ZrTiSnS6 in P3m1 by DFT-LDA → ΔHf -1.24 eV atom⁻¹
Sr5MgS6 in C2/m by DFT (PBEsol) → bulk modulus K 55 GPa